Simulation summary

According to r²SCAN, TlCuHfSe3 [Cmcm] has an atomic volume of 24 Å^3/atom.

According to PBEsol, orthorhombic LiYZn4 [No. 65] has an atomic volume of 16 Å^3/atom.